Calculations on LiInC12 (P6/mmm) with MACE-MPA-0 (machine-learned potential) (remark: doubtful: it relaxed to a cell whose proportions differ from the given one's by over 8%) yield a lowest optical phonon at the zone centre (negative if imaginary) of -72.22 cm⁻¹.